Relaxed structures from a DFT study of these cases:
- an O vacancy with added H near the interface of SiO2 on the polar faces of 4H-SiC
- an O vacancy near the interface of SiO2 on the polar faces of 4H-SiC

They can include metastable forms and reference structures, such as a clean host or a free molecule. Learned potentials proposed many of the starting structures, and made any amorphous part.

A periodic cell (C91H9O62Si120, charge +3), relaxed in r2SCAN:
282
Lattice="11.0972 0 0 -0.4268 11.089 0 -0.8096 0.6209 25.9901" pbc="T T T"
C 4.058 4.641 0.496
C 4.927 1.643 0.63
C 3.175 7.635 0.611
C 10.851 0.118 0.742
C 7.964 1.049 0.704
C 1.883 2.391 0.74
C 0.96 5.298 0.69
C 6.161 6.868 0.685
C 8.272 9.041 0.668
C 2.317 10.569 0.734
C 10.008 3.055 0.764
C 7.026 3.893 0.759
C 9.19 6.063 0.776
C 0.186 8.297 0.78
C 5.304 9.825 0.757
Si 3.62 2.91 1.22
Si 2.756 5.873 1.156
Si 6.581 2.182 1.33
Si 5.731 5.141 1.282
Si 7.844 7.349 1.335
Si 4.876 8.098 1.316
Si 1.899 8.834 1.324
Si 7.025 10.334 1.251
Si 4.027 11.054 1.34
Si 1.456 0.669 1.359
Si 0.593 3.58 1.371
Si 8.729 4.317 1.375
Si -0.227 6.614 1.428
Si 9.974 9.515 1.356
Si 9.63 1.371 1.479
C 3.616 2.902 3.15
C 2.744 5.848 3.111
C 1.466 0.674 3.243
C 6.594 2.151 3.217
C 0.615 3.614 3.247
C 8.732 4.361 3.246
C 5.726 5.114 3.182
C 7.878 7.323 3.214
C 4.877 8.077 3.201
C 1.903 8.811 3.215
C 9.998 9.526 3.24
C 7.034 10.316 3.173
C 4.032 11.039 3.224
C 9.6 1.393 3.315
C -0.224 6.575 3.271
Si 3.179 1.185 3.845
Si 5.302 3.392 3.831
Si 2.335 4.132 3.811
Si 7.432 5.6 3.844
Si 4.443 6.348 3.813
Si 1.496 7.085 3.844
Si 6.584 8.58 3.825
Si 6.163 0.434 3.85
Si 0.206 1.901 3.91
Si 8.293 2.637 3.879
Si 10.439 4.849 3.882
Si 9.576 7.818 3.881
Si 3.601 9.316 3.855
Si 0.615 10.036 3.869
Si 8.721 10.759 3.887
C 6.165 0.418 5.743
C 3.179 1.174 5.749
C 5.309 3.381 5.731
C 2.338 4.128 5.724
C 7.438 5.598 5.734
C 4.448 6.345 5.715
C 1.489 7.078 5.738
C 6.586 8.567 5.723
C 3.602 9.306 5.749
C 0.197 1.9 5.785
C 8.293 2.633 5.759
C 10.44 4.854 5.76
C 9.582 7.811 5.761
C 0.618 10.034 5.764
C 8.721 10.757 5.768
Si 1.479 0.67 6.401
Si 9.578 1.397 6.383
Si 6.583 2.137 6.373
Si 3.609 2.892 6.381
Si 0.636 3.629 6.379
Si 8.726 4.361 6.368
Si 5.727 5.11 6.354
Si 2.759 5.843 6.378
Si -0.217 6.581 6.371
Si 7.863 7.327 6.358
Si 4.88 8.067 6.365
Si 1.903 8.8 6.388
Si 10.011 9.535 6.396
Si 7.013 10.279 6.39
Si 4.033 11.027 6.386
C 8.725 4.36 8.245
C 5.718 5.115 8.235
C -0.217 6.589 8.248
C 7.856 7.335 8.232
C 1.471 0.675 8.292
C 9.57 1.395 8.257
C 6.574 2.129 8.255
C 3.605 2.89 8.28
C 0.637 3.632 8.259
C 2.751 5.846 8.274
C 4.878 8.067 8.258
C 1.897 8.803 8.28
C 10.005 9.542 8.28
C 7.008 10.282 8.282
C 4.026 11.025 8.282
Si 6.988 3.859 8.836
Si 9.159 6.114 8.827
Si 7.869 0.919 8.917
Si 4.876 1.654 8.94
Si 1.905 2.403 8.931
Si 10.035 3.107 8.859
Si 4.028 4.61 8.919
Si 1.049 5.348 8.917
Si 6.158 6.832 8.885
Si 3.181 7.567 8.919
Si 0.19 8.307 8.913
Si 8.294 9.047 8.9
Si 5.301 9.785 8.918
Si 2.326 10.526 8.921
Si -0.668 11.269 8.916
C 10.044 3.094 10.725
C 6.977 3.852 10.685
C 9.156 6.119 10.674
C 7.869 0.922 10.831
C 1.899 2.414 10.837
C 4.028 4.613 10.824
C 1.043 5.346 10.825
C 6.157 6.831 10.779
C 3.177 7.571 10.823
C 0.175 8.308 10.812
C 8.29 9.044 10.794
C 5.298 9.784 10.821
C 2.317 10.529 10.811
C -0.678 11.281 10.814
C 4.87 1.655 10.866
Si 8.719 4.36 11.111
Si 1.464 0.684 11.43
Si 5.759 5.096 11.395
Si -0.267 6.564 11.408
Si 7.872 7.296 11.382
Si 1.883 8.807 11.437
Si 9.99 9.56 11.421
Si 7.009 10.271 11.426
Si 9.573 1.429 11.47
Si 6.593 2.172 11.453
Si 3.591 2.909 11.513
Si 0.595 3.628 11.478
Si 2.752 5.848 11.469
Si 4.885 8.059 11.462
Si 4.011 11.005 11.482
C 8.735 4.334 12.835
C 1.468 0.682 13.287
C 5.807 5.078 13.271
C -0.293 6.538 13.308
C 7.897 7.261 13.274
C 1.861 8.803 13.31
C 9.981 9.584 13.33
C 7.005 10.251 13.316
C 6.608 2.176 13.382
C 0.554 3.629 13.431
C 2.771 5.86 13.373
C 4.902 8.046 13.397
C 4.014 10.982 13.408
C 9.565 1.453 13.491
C 3.574 2.924 13.473
Si 7.621 5.434 13.807
Si 9.584 7.813 13.835
Si 6.163 0.42 13.919
Si 8.335 2.895 13.907
Si 10.182 4.798 13.874
Si 4.542 6.291 13.938
Si 1.412 7.076 13.923
Si 6.639 8.484 13.943
Si 0.611 10.057 13.921
Si 8.665 10.792 13.931
Si 3.161 1.153 13.978
Si 0.228 1.882 14.037
Si 5.337 3.415 13.98
Si 3.548 9.216 14.042
Si 2.239 4.2 14.074
C 8.696 4.424 15.164
H 1.246 7.146 15.37
O 9.556 7.981 15.468
O 2.988 1.008 15.608
O 5.52 3.63 15.604
O 4.802 6.163 15.559
O 6.963 8.434 15.592
O 3.333 8.946 15.649
O 0.635 10.229 15.565
O 5.809 11.446 15.553
O 0.462 1.677 15.689
O 2 4.483 15.688
O 8.353 10.544 15.759
Si 1.559 0.549 16.25
H 8.666 4.465 16.249
Si 8.427 8.849 16.194
Si 5.203 4.92 16.541
Si 6.933 11.265 16.663
Si 2.413 5.139 17.13
O 2.483 6.755 17.099
Si 3.127 8.245 17.117
O 7.825 1.6 17.197
H -0.367 1.939 17.396
O 3.898 4.583 17.433
H 4.698 2.071 17.55
O 6.307 5.284 17.655
O 4.627 8.197 17.721
O 8.829 8.864 17.718
O 6.465 10.202 17.753
O 1.284 11.51 17.839
O 10.256 1.567 18.149
O 2.138 9.102 18.062
Si 8.782 2.136 18.423
O 1.52 4.584 18.357
O 8.762 3.754 18.48
Si 5.729 8.977 18.586
O 9.079 6.429 18.689
Si 1.533 10.32 18.945
Si 4.565 2.355 18.977
O 6.866 7.924 19.037
Si 8.485 7.902 18.983
Si 5.932 5.093 19.273
O 3.018 2.621 19.381
O 5.494 3.561 19.494
Si 8.768 5.042 19.48
Si 1.915 3.733 19.703
H 4.915 6.035 19.727
O 0.119 10.022 19.659
O 5.123 1.066 19.77
O 8.208 1.455 19.763
O 5.022 9.568 19.886
O 7.303 5.25 20.122
O 2.599 10.654 20.127
O 0.581 3.004 20.254
O 9.116 8.565 20.29
Si 4.181 10.812 20.47
O 9.842 4.843 20.653
Si -0.962 9.707 20.82
O 2.453 4.714 20.904
Si 8.71 1.184 21.276
Si -0.468 3.604 21.335
O 9.262 10.982 21.294
O 9.573 2.471 21.749
O 1.054 6.74 21.759
O 4.569 10.869 22.037
O -0.205 9.077 22.104
O 7.395 1.012 22.219
Si 1.66 5.296 22.19
O 0.428 4.26 22.54
Si 0.199 7.675 22.759
Si 5.645 11.583 23.012
O 9.959 6.83 23.188
O 2.531 5.572 23.531
O 5.24 1.575 23.855
O 8.826 4.472 24.084
O 1.13 7.936 24.068
O 4.093 3.712 24.205
O 6.135 10.614 24.205
O 9.779 2.046 24.312
O 5.097 5.986 24.315
O 3.949 8.188 24.254
O 6.705 8.226 24.28
O 2.413 10.129 24.319
O 8.701 10.394 24.312
O 0.001 11.231 24.317
O 2.616 1.596 24.35
Si 9.585 5.887 24.427
Si 3.684 5.19 24.592
Si 4.069 2.215 24.726
Si 2.452 8.571 24.741
Si 5.331 7.514 24.798
Si 7.305 9.683 24.787
Si 1.505 11.324 24.87
Si 9.637 11.632 24.859
Si 8.8 3.128 25.02
O 7.452 2.132 25.311
O -0.108 5.706 25.279
O 8.565 6.772 25.352
H 0.992 3.026 25.634
H 6.25 4.501 25.654
H -0.642 8.866 25.675
H 4.468 10.455 25.653

A periodic cell (C91H9O62Si120, net moment 1 μB), relaxed in r2SCAN:
282
Lattice="11.0972 0 0 -0.4268 11.089 0 -0.8096 0.6209 25.9901" pbc="T T T"
C 4.073 4.64 0.501
C 4.937 1.643 0.643
C 3.184 7.631 0.619
C 7.971 1.046 0.725
C 1.895 2.389 0.749
C 0.983 5.307 0.718
C 6.167 6.868 0.692
C 8.277 9.039 0.675
C 2.328 10.564 0.744
C 10.86 0.117 0.757
C 10.022 3.061 0.78
C 7.044 3.896 0.767
C 9.193 6.073 0.807
C 0.191 8.295 0.788
C 5.315 9.824 0.768
Si 3.634 2.905 1.229
Si 2.765 5.86 1.162
Si 6.605 2.181 1.336
Si 5.749 5.136 1.287
Si 7.862 7.331 1.336
Si 4.889 8.093 1.323
Si 1.905 8.823 1.33
Si 7.042 10.329 1.262
Si 1.47 0.667 1.368
Si 0.616 3.586 1.375
Si 8.746 4.325 1.384
Si -0.215 6.591 1.424
Si 9.989 9.505 1.361
Si 4.042 11.048 1.35
Si 9.642 1.371 1.487
C 2.761 5.85 3.116
C 1.479 0.675 3.248
C 6.605 2.158 3.223
C 3.629 2.906 3.154
C 5.739 5.118 3.185
C 7.886 7.328 3.22
C 4.889 8.08 3.206
C 1.915 8.811 3.219
C 10.008 9.527 3.244
C 7.044 10.319 3.18
C 4.044 11.042 3.229
C 9.612 1.395 3.32
C 0.629 3.616 3.253
C 8.745 4.363 3.254
C -0.211 6.578 3.277
Si 6.18 0.436 3.85
Si 3.195 1.185 3.846
Si 5.32 3.394 3.832
Si 2.351 4.133 3.813
Si 7.448 5.603 3.844
Si 4.459 6.348 3.814
Si 1.507 7.079 3.841
Si 6.602 8.578 3.826
Si 0.221 1.902 3.911
Si 8.308 2.64 3.881
Si 10.455 4.851 3.882
Si 9.592 7.811 3.877
Si 3.616 9.314 3.854
Si 0.628 10.033 3.867
Si 8.736 10.758 3.887
C 6.18 0.426 5.743
C 3.196 1.182 5.748
C 5.323 3.389 5.733
C 2.353 4.134 5.726
C 7.451 5.604 5.735
C 4.464 6.351 5.719
C 1.504 7.082 5.738
C 6.6 8.573 5.726
C 3.618 9.312 5.749
C 0.212 1.905 5.785
C 8.307 2.64 5.761
C 10.453 4.857 5.761
C 9.595 7.815 5.759
C 0.632 10.038 5.762
C 8.735 10.763 5.768
Si 1.494 0.678 6.393
Si 9.589 1.404 6.378
Si 6.595 2.147 6.369
Si 3.623 2.901 6.379
Si 0.65 3.637 6.375
Si 8.737 4.37 6.365
Si 5.74 5.119 6.354
Si 2.772 5.852 6.376
Si -0.206 6.586 6.364
Si 7.875 7.335 6.353
Si 4.895 8.075 6.363
Si 1.918 8.807 6.381
Si 10.022 9.54 6.389
Si 7.025 10.286 6.386
Si 4.047 11.035 6.382
C 8.739 4.369 8.241
C 5.736 5.122 8.239
C -0.202 6.592 8.24
C 7.873 7.341 8.228
C 1.494 0.682 8.281
C 9.587 1.403 8.25
C 6.589 2.14 8.25
C 3.624 2.897 8.281
C 0.655 3.639 8.253
C 2.769 5.852 8.276
C 4.896 8.073 8.258
C 1.919 8.809 8.272
C 10.024 9.547 8.272
C 7.024 10.29 8.277
C 4.045 11.033 8.279
Si 10.049 3.12 8.847
Si 7.003 3.869 8.836
Si 9.174 6.124 8.823
Si 7.881 0.931 8.907
Si 4.893 1.663 8.935
Si 1.92 2.413 8.921
Si 4.044 4.62 8.916
Si 1.061 5.358 8.91
Si 6.175 6.841 8.883
Si 3.198 7.576 8.912
Si 0.211 8.311 8.896
Si 8.309 9.055 8.891
Si 5.317 9.793 8.915
Si 2.343 10.535 8.913
Si -0.648 11.28 8.897
C 10.058 3.106 10.704
C 6.994 3.86 10.691
C 9.174 6.129 10.673
C 7.873 0.94 10.812
C 1.918 2.424 10.832
C 4.047 4.621 10.827
C 1.058 5.356 10.824
C 6.177 6.84 10.783
C 3.2 7.577 10.82
C 0.206 8.307 10.784
C 8.31 9.047 10.781
C 5.318 9.791 10.816
C 2.341 10.537 10.806
C -0.64 11.293 10.782
C 4.888 1.662 10.87
Si 8.745 4.363 11.106
Si 1.486 0.69 11.411
Si 9.591 1.415 11.446
Si 5.781 5.104 11.394
Si -0.25 6.58 11.402
Si 7.896 7.309 11.38
Si 1.906 8.811 11.419
Si 10.02 9.572 11.381
Si 7.047 10.286 11.426
Si 6.613 2.175 11.451
Si 3.61 2.913 11.504
Si 0.606 3.632 11.457
Si 2.771 5.855 11.459
Si 4.91 8.069 11.457
Si 4.038 11.007 11.48
C 8.748 4.362 12.833
C 1.487 0.693 13.276
C 5.825 5.089 13.279
C -0.284 6.56 13.317
C 7.916 7.285 13.281
C 1.892 8.809 13.3
C 10.062 9.557 13.259
C 6.991 10.248 13.324
C 9.602 1.524 13.426
C 6.631 2.179 13.399
C 0.574 3.645 13.417
C 2.787 5.869 13.37
C 4.92 8.052 13.4
C 4.032 10.99 13.418
C 3.593 2.932 13.473
Si 8.733 10.822 13.511
Si 7.644 5.457 13.806
Si 8.363 2.909 13.892
Si 10.203 4.813 13.863
Si 4.556 6.3 13.933
Si 1.427 7.089 13.908
Si 9.599 7.854 13.852
Si 0.638 10.059 13.896
Si 6.186 0.417 13.963
Si 3.176 1.159 13.974
Si 0.238 1.897 14.006
Si 5.359 3.42 13.979
Si 6.656 8.5 13.959
Si 3.571 9.219 14.039
Si 2.254 4.207 14.052
C 8.721 4.438 15.163
H 1.268 7.166 15.355
O 9.534 8.118 15.47
O 0.661 10.226 15.544
O 2.975 1.031 15.612
O 5.519 3.637 15.613
O 4.789 6.165 15.567
O 6.942 8.432 15.605
O 5.759 11.424 15.595
O 0.442 1.672 15.67
O 1.999 4.477 15.675
O 3.349 8.933 15.658
O 8.233 10.574 16.122
Si 1.542 0.552 16.23
H 8.697 4.478 16.25
Si 8.377 8.931 16.244
Si 5.191 4.922 16.543
Si 6.844 11.228 16.765
Si 2.394 5.13 17.114
O 2.435 6.745 17.103
Si 3.104 8.227 17.114
H -0.579 1.82 17.183
O 7.596 1.612 17.331
O 3.879 4.582 17.433
H 4.605 2.028 17.506
O 6.272 5.272 17.691
O 4.574 8.117 17.776
O 8.756 8.723 17.771
O 1.241 11.495 17.829
O 6.274 10.202 17.875
O 10.143 1.565 18.039
O 2.122 9.098 18.062
O 1.501 4.572 18.344
Si 8.687 2.103 18.435
O 8.687 3.717 18.564
Si 5.633 8.933 18.669
O 8.989 6.361 18.803
Si 4.503 2.291 18.935
Si 1.48 10.305 18.933
Si 8.398 7.84 19.052
O 6.78 7.9 19.158
Si 5.862 5.028 19.29
O 2.964 2.581 19.367
O 5.447 3.481 19.463
Si 8.676 4.979 19.58
O 0.057 9.978 19.628
O 5.051 0.986 19.713
Si 1.876 3.711 19.684
O 8.231 1.4 19.81
H 4.824 5.944 19.75
O 4.87 9.467 19.973
O 0.524 3.011 20.229
O 7.197 5.176 20.199
O 2.506 10.651 20.154
O 9.071 8.511 20.344
Si 4.097 10.779 20.492
O 9.745 4.787 20.761
Si -0.983 9.647 20.826
O 2.44 4.67 20.892
Si 8.718 1.127 21.316
O 9.258 10.918 21.336
Si -0.489 3.564 21.371
O 9.602 2.394 21.795
O 1.051 6.689 21.759
O 4.521 10.91 22.046
O -0.172 9.031 22.082
O 7.384 0.98 22.232
Si 1.668 5.253 22.196
O 0.448 4.206 22.548
Si 0.216 7.636 22.769
Si 5.627 11.575 23.03
O 9.975 6.811 23.205
O 2.553 5.543 23.517
O 5.249 1.58 23.874
O 8.848 4.464 24.088
O 1.163 7.909 24.058
O 4.101 3.704 24.213
O 6.12 10.593 24.204
O 9.812 2.057 24.337
O 5.099 5.987 24.312
O 3.958 8.187 24.258
O 6.704 8.229 24.278
O 2.404 10.117 24.32
O 8.689 10.418 24.317
O 0.005 11.226 24.328
O 2.631 1.582 24.356
Si 9.603 5.881 24.467
Si 3.694 5.183 24.611
Si 4.076 2.212 24.755
Si 5.339 7.512 24.815
Si 2.463 8.564 24.761
Si 7.305 9.682 24.805
Si 1.509 11.316 24.891
Si 9.644 11.638 24.886
Si 8.818 3.133 25.045
O 7.476 2.132 25.314
O -0.079 5.665 25.278
O 8.561 6.762 25.35
H 1.005 3.023 25.644
H 6.269 4.507 25.662
H -0.637 8.866 25.683
H 4.476 10.457 25.665

A periodic cell (C91H9O62Si120, net moment 1 μB), relaxed in r2SCAN:
282
Lattice="11.0972 0 0 -0.4268 11.089 0 -0.8096 0.6209 25.9901" pbc="T T T"
C 4.072 4.636 0.499
C 4.936 1.639 0.642
C 3.185 7.629 0.619
C 7.971 1.042 0.722
C 1.895 2.385 0.748
C 0.983 5.304 0.716
C 6.167 6.864 0.69
C 8.279 9.034 0.674
C 2.327 10.56 0.744
C 10.86 0.113 0.755
C 10.022 3.057 0.777
C 7.044 3.892 0.766
C 9.191 6.069 0.809
C 0.191 8.291 0.788
C 5.315 9.82 0.767
Si 3.633 2.902 1.229
Si 2.765 5.856 1.161
Si 6.605 2.177 1.335
Si 5.749 5.132 1.286
Si 7.862 7.326 1.337
Si 4.89 8.089 1.323
Si 1.905 8.82 1.33
Si 7.043 10.324 1.26
Si 4.043 11.044 1.35
Si 1.47 0.663 1.367
Si 0.616 3.582 1.374
Si 8.746 4.321 1.385
Si -0.215 6.587 1.424
Si 9.989 9.501 1.361
Si 9.642 1.368 1.485
C 2.761 5.846 3.114
C 1.479 0.671 3.247
C 6.605 2.153 3.222
C 3.629 2.902 3.153
C 5.739 5.114 3.184
C 7.886 7.324 3.22
C 4.889 8.076 3.205
C 1.915 8.807 3.218
C 10.008 9.523 3.243
C 7.045 10.315 3.178
C 4.045 11.038 3.228
C 9.613 1.391 3.318
C 0.629 3.612 3.251
C 8.745 4.359 3.254
C -0.21 6.574 3.277
Si 6.181 0.432 3.849
Si 3.196 1.181 3.845
Si 5.32 3.39 3.831
Si 2.351 4.129 3.812
Si 7.449 5.598 3.843
Si 4.459 6.344 3.813
Si 1.508 7.075 3.841
Si 6.603 8.574 3.826
Si 0.221 1.899 3.909
Si 8.309 2.635 3.88
Si 10.456 4.847 3.882
Si 9.592 7.807 3.876
Si 3.617 9.31 3.854
Si 0.629 10.029 3.866
Si 8.737 10.754 3.886
C 6.181 0.421 5.741
C 3.197 1.177 5.747
C 5.323 3.385 5.731
C 2.354 4.13 5.724
C 7.452 5.599 5.734
C 4.465 6.347 5.718
C 1.505 7.077 5.737
C 6.601 8.569 5.724
C 3.619 9.308 5.748
C 0.213 1.901 5.783
C 8.308 2.635 5.759
C 10.454 4.853 5.76
C 9.596 7.811 5.758
C 0.633 10.034 5.761
C 8.736 10.758 5.766
Si 1.495 0.673 6.392
Si 9.59 1.399 6.377
Si 6.596 2.143 6.367
Si 3.624 2.897 6.378
Si 0.651 3.633 6.374
Si 8.738 4.365 6.364
Si 5.741 5.115 6.352
Si 2.773 5.848 6.375
Si -0.205 6.582 6.363
Si 7.876 7.33 6.352
Si 4.896 8.07 6.362
Si 1.919 8.803 6.38
Si 10.023 9.536 6.388
Si 7.026 10.282 6.385
Si 4.048 11.031 6.38
C 9.589 1.398 8.249
C 6.591 2.135 8.248
C 8.741 4.364 8.24
C 5.738 5.117 8.237
C -0.201 6.588 8.238
C 7.874 7.336 8.226
C 1.496 0.678 8.279
C 3.625 2.892 8.279
C 0.656 3.635 8.251
C 2.77 5.847 8.274
C 4.898 8.068 8.256
C 1.92 8.805 8.271
C 10.026 9.542 8.271
C 7.026 10.285 8.276
C 4.047 11.028 8.277
Si 10.05 3.115 8.846
Si 7.004 3.864 8.834
Si 9.175 6.119 8.821
Si 7.882 0.926 8.905
Si 4.895 1.658 8.934
Si 1.922 2.408 8.92
Si 4.045 4.615 8.914
Si 1.063 5.353 8.908
Si 6.177 6.837 8.882
Si 3.199 7.572 8.911
Si 0.212 8.306 8.896
Si 8.31 9.05 8.89
Si 5.318 9.789 8.914
Si 2.345 10.531 8.912
Si -0.646 11.276 8.896
C 10.06 3.101 10.702
C 6.997 3.856 10.688
C 9.176 6.124 10.671
C 7.875 0.935 10.809
C 1.919 2.419 10.83
C 4.049 4.617 10.824
C 1.059 5.35 10.822
C 6.179 6.834 10.782
C 3.202 7.573 10.817
C 0.208 8.303 10.784
C 8.312 9.042 10.779
C 5.32 9.787 10.814
C 2.343 10.533 10.805
C -0.637 11.289 10.78
C 4.89 1.657 10.867
Si 8.747 4.358 11.104
Si 1.489 0.686 11.412
Si 9.593 1.409 11.446
Si 6.615 2.17 11.448
Si 5.783 5.098 11.392
Si -0.248 6.575 11.399
Si 7.898 7.304 11.379
Si 1.907 8.807 11.418
Si 10.021 9.569 11.382
Si 7.049 10.282 11.424
Si 3.612 2.908 11.501
Si 0.608 3.626 11.456
Si 2.772 5.85 11.455
Si 4.912 8.064 11.455
Si 4.04 11.003 11.479
C 8.75 4.357 12.831
C 1.49 0.689 13.278
C 5.828 5.081 13.276
C -0.281 6.554 13.314
C 7.919 7.28 13.28
C 1.894 8.805 13.298
C 10.065 9.554 13.261
C 6.993 10.242 13.322
C 9.605 1.519 13.428
C 6.634 2.173 13.394
C 0.576 3.639 13.416
C 2.788 5.864 13.363
C 4.923 8.046 13.398
C 4.035 10.986 13.416
C 3.596 2.927 13.468
Si 8.735 10.819 13.503
Si 7.646 5.452 13.804
Si 9.603 7.848 13.848
Si 8.365 2.905 13.889
Si 10.205 4.808 13.86
Si 4.558 6.293 13.928
Si 1.431 7.084 13.904
Si 0.642 10.056 13.898
Si 6.188 0.413 13.958
Si 3.18 1.156 13.976
Si 0.241 1.892 14.01
Si 5.361 3.412 13.977
Si 2.258 4.202 14.046
Si 6.659 8.495 13.959
Si 3.574 9.214 14.035
C 8.723 4.433 15.16
H 1.273 7.159 15.352
O 9.542 8.111 15.467
O 0.671 10.226 15.546
O 2.986 1.033 15.615
O 5.515 3.614 15.611
O 4.785 6.148 15.558
O 6.952 8.433 15.604
O 5.764 11.425 15.59
O 0.448 1.669 15.675
O 2.007 4.475 15.666
O 3.351 8.93 15.652
O 8.245 10.579 16.096
Si 1.554 0.553 16.235
H 8.698 4.473 16.246
Si 8.39 8.937 16.234
Si 5.186 4.903 16.536
Si 6.859 11.237 16.75
Si 2.407 5.125 17.104
O 2.441 6.742 17.102
Si 3.109 8.224 17.107
H -0.568 1.802 17.217
O 7.619 1.619 17.31
O 3.885 4.577 17.435
O 6.289 5.294 17.653
O 4.585 8.118 17.76
O 8.782 8.749 17.762
O 1.244 11.496 17.835
O 6.301 10.203 17.86
O 10.145 1.558 18.071
O 2.129 9.095 18.058
O 1.487 4.571 18.32
Si 8.684 2.114 18.432
O 8.705 3.732 18.55
Si 5.66 8.927 18.635
O 9.033 6.376 18.778
Si 1.492 10.303 18.932
Si 8.425 7.85 19.032
O 6.804 7.889 19.119
Si 5.898 5.052 19.245
O 3.002 2.656 19.404
O 5.536 3.482 19.364
Si 8.703 4.999 19.557
O 0.071 9.982 19.638
O 5.027 0.986 19.693
Si 1.856 3.748 19.677
H 4.834 5.926 19.73
O 8.204 1.436 19.814
O 4.909 9.458 19.95
Si 4.49 2.475 20.031
O 0.518 3.027 20.227
O 7.223 5.22 20.167
O 2.524 10.62 20.159
O 9.077 8.518 20.335
Si 4.118 10.746 20.478
O 9.75 4.803 20.757
Si -0.985 9.66 20.823
O 2.412 4.724 20.878
Si 8.709 1.143 21.31
O 9.245 10.932 21.314
Si -0.494 3.577 21.372
H 4.428 2.667 21.487
O 9.599 2.405 21.794
O 1.036 6.716 21.771
O 4.539 10.886 22.036
O -0.194 9.053 22.097
O 7.375 0.996 22.231
Si 1.653 5.28 22.201
O 0.443 4.22 22.548
Si 0.198 7.659 22.782
Si 5.628 11.564 23.032
O 9.962 6.822 23.212
O 2.553 5.548 23.516
O 5.238 1.555 23.884
O 8.85 4.461 24.085
O 1.151 7.923 24.068
O 4.101 3.699 24.209
O 6.129 10.586 24.201
O 9.81 2.051 24.334
O 5.098 5.983 24.309
O 3.955 8.182 24.257
O 6.704 8.222 24.276
O 2.411 10.12 24.32
O 8.693 10.41 24.315
O 0.006 11.221 24.327
O 2.623 1.584 24.357
Si 9.599 5.88 24.468
Si 3.693 5.179 24.609
Si 4.071 2.208 24.757
Si 5.338 7.507 24.814
Si 2.463 8.566 24.764
Si 7.31 9.673 24.805
Si 1.508 11.315 24.892
Si 9.645 11.632 24.885
Si 8.818 3.129 25.042
O 7.474 2.13 25.311
O -0.082 5.666 25.276
O 8.554 6.755 25.352
H 1.005 3.019 25.643
H 6.27 4.503 25.661
H -0.636 8.862 25.683
H 4.476 10.453 25.664
